formula	symmetry	case	method	remark	result
the aqueous cleavage of the Ga-As bond of Ga(OH)2(H2O)-AsH2 (a cluster model of GaAs) by acetic acid	-	3 further explicit waters, etchant at 1 mol/L, a path on which the metal first binds the new group	ωB97M-V/SMD//B3LYP-D4	this method missed its lab check; the metal has fewer neighbors than in many solids, so may react far more easily than its film; the metal may hold too few waters; ωB97M-V's barriers on metals are below measured ones	ΔG‡ component at 25 °C from the electronic energy in vacuum 104.1 kJ/mol; continuum solvation contribution to the Gibbs energy of activation at 25 °C -13.8 kJ/mol; zero-point component ΔE_ZPE of the Gibbs activation energy at 25 °C -15.1 kJ/mol; thermal enthalpy part of the Gibbs energy barrier at 25 °C -2.0 kJ/mol; activation entropy term −TΔS‡ at 25 °C 4.2 kJ/mol
Pt(111) with one fcc-bound O atom per four top-layer Pt atoms (2×2 periodicity)	-	C atom (in C10H9Ru; bonded to 2 C and Ru, and to Pt of the surface) of the adsorbed product of the step RuCp2 → C10H9Ru* + H* (RuCp2 dissociates at a C-H bond of a ring), 0.94 nm⁻² coverage	RPBE ΔSCF on r2SCAN+rVV10 geometries	its lab check passed, but had no case like this; the program warned about the relaxation's electronic state; the product may have lower forms	C 1s core-level binding energy (CLBE, Fermi-level reference, aligned to one measured peak) 284.32 eV
amorphous Si2N2O with 1.7 NH2, 3.4 OH and 3.4 NH per nm²	-	etch step (*NH)2(*O)SiF + HCl(g) → (*NH)2SiClF + *OH (HCl breaking the Si-O back bond), at the Si that starts bonded to F at 1.59, O at 1.64, N at 1.69 and N at 1.71 Å, whose 1.64 Å bond breaks, 1.18 nm² cell	r2SCAN+rVV10	one patch of a glass that a learned potential made; one site of one small amorphous model; the surface is metastable, as it has a lower form	vacuum-referenced highest occupied eigenvalue of the slab prior to the step -5.53 eV; energy of the lowest unoccupied state of the initial slab, referenced to vacuum -1.09 eV; difference in outward supercell dipole between the transition state and the starting surface (TS minus surface) -0.35 e Å; Hirshfeld atomic charge q(O) of the reacting atom at the TS -0.16 e
In-Ga-Zn oxide (amorphous, 1:3:2 metal atomic ratio)	-	O atom (bonded to 3 Ga; 3.05 Å from the defect) at an O vacancy with one H 2.2 Å away (charge -1; as H on metal; the missing O was bonded to 3 Ga; the metals nearest to the vacant site are Ga at 1.6 Å, Ga at 1.6 Å, Ga at 2.5 Å, Ga at 3.2 Å and Ga at 3.3 Å)	HSE06 on r2SCAN geometries	such values missed their lab check; a learned potential made the glass; metals trap two of the electrons, and in HSE06 such forms are almost never as stable as charge +1	¹⁷O quadrupolar coupling constant C_Q 5.71 MHz
polar orthorhombic (Pca21) Hf0.5Zr0.5O2 with uncompensated vacancies on 1.56% of the O sites	-	(111) film at 0% biaxial strain, one quasi-random Hf16Zr16O63 cell, uniform polarization reversal with oxygen crossing the cation planes, through Pbcm	r2SCAN meta-GGA	not checked against measurements	polarisation switching barrier 156.9 meV per formula unit; ΔE between final and initial polarization states, E_final − E_initial, with dopants kept on their original sites -0.1 meV per formula unit; half the switched polarization along c 67.9 μC/cm²
hexagonal La2O3	P-3m1, trigonal	F_O–Zr_La complex, charge -1, spin 1/2, on the O site with 6 La at a mean 2.73 Å, about C1 symmetry, nucleus: O with 4 La at 2.31 to 2.38 Å, 2.38 Å from the atom with the most spin	PBEsol on HSE06 geometries	the cell is far too small for this state	isotropic ¹⁷O hyperfine constant A_iso -0.18 MHz; axial component of the ¹⁷O hyperfine tensor, (A∥ − A_iso)/2 -2.75 MHz; ¹⁷O CQ 0.80 MHz; integrated spin magnetization in the atom's Voronoi volume 0.059 electrons
2H-WSe2	P63/mmc, hexagonal	O_Se–V_W complex, 2H polytype, at the measured lattice, charge -1, Cs symmetry, local vibrational mode: the 3rd highest of 4	RPBE	the ground state's spin is unsure; may lie within the host's longitudinal optical band	wave number within the harmonic approximation 296 cm^-1
Si0.5Ge0.5(100)-(2×1), with one H on each dimer atom	-	etch step (*Si)GeF3 + HF(g) → *SiH + GeF4(g) (HF breaking the last Ge-Si back bond; once the site has reacted with 2 HF), at the Ge that starts bonded to F at 1.73, F at 1.75, F at 1.75 and Si at 2.39 Å, whose 2.39 Å bond breaks, 1.22 nm² cell	r2SCAN+rVV10	may include the relief of strain in an etched pit; one random arrangement of the alloy	outward surface dipole change per cell from before to after the step, with any gas-phase product removed 0.39 e Å